Formula & Functional & Remark & n-SBH [eV] & p-SBH [eV] \\
\hline
WSi$_2$ (001) contact on LaCuO$_2$ (01$\bar{1}$2) & r2SCAN+rVV10 with HSE06 band edges & this method failed a lab check: a barrier's change between two metals on one substrate & 1.16 & 2.66 \\